At the ωB97X-D3(BJ) level, gaseous SbI2 (name: antimony diiodide) shows a Sb–I distance (center to ligand) of 2.652 angstrom and an angle I-Sb-I of 99 °.